Simulation summary

When KNa2N9 [C2/m, monoclinic] is calculated with rev-vdW-DF2 (remark: doubtful: it includes the strain energy of another functional's geometry), the enthalpy of mixing ΔH_mix from the R-3m end members KN3 and NaN3 is 3.579 meV/atom.